DFT results

Crystal & System & Theory & Remark & Result \\
\hline
(0001) surface of β-Si$_3$N$_4$ with 6.0 OH and 6.0 NH groups per square nanometre & reaction N-H* + Mo(C6H6)2 → N-Mo(C6H6)(C6H6·H)*, 1.50 nm² cell & rev-vdW-DF2//r2SCAN+rVV10 & r2SCAN+rVV10 missed its lab check on barriers; a higher saddle may lie on the way; a lower path may exist; a structure isn't fully relaxed; from a constrained structure, not a true saddle; its electronic state is in doubt; the path was followed in a higher electronic state; the saddle may be that of another motion; the slab has a lower form & energy of the transition state with respect to the separated reactants 2.38 eV \\
clean W(110) surface & reaction HfCp(NMe2)3 → C11H22HfN3* + H* (by C-H scission; HfCp(NMe2)3 = (cyclopentadienyl)tris(dimethylamido)hafnium) at a full inhibitor layer of iodoethane (bound by EtI → C2H4* + I* + ½ H2; 2.7 per nm²), 1.48 nm² cell & optB88-vdW//r2SCAN+rVV10 & not checked against measurements; an unconfirmed saddle; the inhibitors move aside, over an unknown barrier & energy of the transition state with respect to the separated reactants -0.07 eV; E$_a$ from the adsorbed state 0.84 eV; shift of the transition-state energy by the inhibitor, inhibited less uninhibited surface, each at its best site 2.45 eV \\
amorphous Al$_2$O$_3$ with 7.2×10¹⁴ OH/cm² & reaction O-H* + AlMe2(OiPr) → O-AlMe(OiPr)* + CH4 (AlMe2(OiPr) = isopropoxodimethylaluminium) at a full inhibitor layer of acetic acid (bound by AcOH + OH* → C2H3O2* + H2O; 5.4 per nm²), less one molecule per cell,, 1.11 nm² cell & HSE06-D3(BJ)//r2SCAN+rVV10 & not checked against measurements; one patch of a glass that a learned potential made; the reference layer relaxed to a lower form; the slab has a lower form & energy of the transition state with respect to the separated reactants -0.05 eV; E$_a$ from the adsorbed state 1.57 eV; shift of the transition-state energy by the inhibitor, inhibited less uninhibited surface, each at its best site 1.84 eV; E(adsorbed products) − E(separated reactants) -0.68 eV; ΔE$_{rxn}$ (separated reactants → separated products) -0.92 eV \\
clean Mo(110) surface & reaction MoOCl4 → MoCl4* + O* at a full inhibitor layer of butanethiol (bound by BuSH → C4H9S* + ½ H2; 5.9 per nm²), 1.54 nm² cell & r2SCAN+rVV10 & not checked against measurements; the inhibitors move aside, over an unknown barrier; the top may be a constrained point on the way into the layer & energy of the transition state with respect to the separated reactants -0.94 eV; shift of the transition-state energy by the inhibitor, inhibited less uninhibited surface, each at its best site 5.35 eV \\
amorphous SiO$_2$ with 4.1×10¹⁴ OH/cm² & reaction [CHO2]* + Mo(CO)6 → [CHO2]Mo(CO)5* + CO at a full inhibitor layer of HCOOH (bound by HCOOH + OH* → CHO2* + H2O; 4.1 per nm²), 1.45 nm² cell & rev-vdW-DF2//r2SCAN+rVV10 & not checked against measurements; from a constrained structure, not a true saddle; one patch of a glass that a learned potential made; the slab has a lower form & energy of the transition state with respect to the separated reactants 0.94 eV; E$_a$ from the adsorbed state 1.38 eV \\
amorphous CaMgSi2O6 & reaction Si-O + H2O → Si-OH + H-O of one molecule with one Si-O bond, mean over 3 typical bonds & rev-vdW-DF2 on r2SCAN+rVV10 geometries & barely checked against measurements; a learned potential made the glass; probably about 0.2 eV too low, to judge by coupled cluster on molecules; the search is unsure in glasses with a metal; at some sites the attacked bond doesn't fully break; at some sites a higher saddle may lie on the way; at some sites it includes a lasting rearrangement of the glass & energy of the transition state with respect to the separated reactants (free molecule and glass) 1.20 eV \\
amorphous HfO$_2$ with 6.7×10¹⁴ OH/cm² & reaction Hf(NMe2)4 → HfC8H24N4(H)* (in which the surface's O-H bond parts, with what it took from the surface in brackets; Hf(NMe2)4 = tetrakis(dimethylamido)hafnium) at a full inhibitor layer of chlorotrimethylsilane (bound by SiMe3Cl + H* → SiC3H9* + HCl; 2.5 per nm²), less one molecule per cell,, 1.19 nm² cell & r2SCAN+rVV10 & not checked against measurements; one patch of a glass that a learned potential made & energy of the transition state with respect to the separated reactants -0.87 eV; E$_a$ from the adsorbed state 0.20 eV; shift of the transition-state energy by the inhibitor, inhibited less uninhibited surface, each at its best site 1.58 eV \\
bare TiN(100) & reaction [C5HF6O2]* + MoCl5 → Cl* + [C5HF6O2]MoCl4* at a full inhibitor layer of hexafluoroacetylacetone (enol) (bound by Hhfac → C5HO2F6* + ½ H2; 2.8 per nm²), 1.78 nm² cell & optB88-vdW//r2SCAN+rVV10 & not checked against measurements; from a constrained structure, not a true saddle & energy of the transition state with respect to the separated reactants 2.74 eV \\
native cobalt oxide, modelled as wurtzite CoO(0001) with 5.7 bridging OH/nm² & reaction [C5H7O2]* + HfCl4 → Cl* + [C5H7O2]HfCl3* at a full inhibitor layer of acetylacetone (enol) (bound by Hacac + OH* → C5H7O2* + H2O; 2.8 per nm²), 1.40 nm² cell & r2SCAN+rVV10 & not checked against measurements; from a constrained structure, not a true saddle & energy of the transition state with respect to the separated reactants -1.72 eV; E$_a$ from the adsorbed state 0.52 eV \\
amorphous TiO$_2$ with 4.1×10¹⁴ OH/cm² & reaction [C2H3O2]* + MoO2Cl2 → Cl* + [C2H3O2]MoO2Cl* at a full inhibitor layer of acetic acid (bound by AcOH + OH* → C2H3O2* + H2O; 4.1 per nm²), less one molecule per cell,, 1.46 nm² cell & HSE06-D3(BJ)//r2SCAN+rVV10 & not checked against measurements; from a constrained structure, not a true saddle; one patch of a glass that a learned potential made & energy of the transition state with respect to the separated reactants -0.35 eV; E$_a$ from the adsorbed state 0.83 eV \\
clean Ru(0001) surface & reaction HfCp(NMe2)3 → Hf(C5H5)(NMe2)2* + NMe2* (HfCp(NMe2)3 = (cyclopentadienyl)tris(dimethylamido)hafnium) at a full inhibitor layer of butylamine (bound by BuNH2 → C4H10N* + ½ H2; 2.5 per nm²), 1.57 nm² cell & r2SCAN+rVV10 & not checked against measurements; an unconfirmed saddle; the inhibitors move aside, over an unknown barrier & energy of the transition state with respect to the separated reactants 1.39 eV; E$_a$ from the adsorbed state 2.27 eV; shift of the transition-state energy by the inhibitor, inhibited less uninhibited surface, each at its best site 3.87 eV \\
hydrogenated amorphous silicon carbonitride (SiCN:H) with 39% H (modelled as Si36N22C28H54) & reaction Si-C + H2O → Si-OH + H-C of one molecule with one Si-C bond, at one 1.89 Å bond picked for a low product, with the attacked Si bonded to 1 H, 1 N and 2 C, and the leaving C to 1 H and 3 Si at angles of 90°, 110° and 146° to the bond & r2SCAN on r2SCAN+rVV10 geometries & barely checked against measurements; the glass is a bond-switching model; probably about 0.2 eV too low, to judge by coupled cluster on molecules & energy of the transition state with respect to the separated reactants (free molecule and glass) 1.51 eV; reaction barrier measured from the molecule's most stable state beside the bond 1.78 eV \\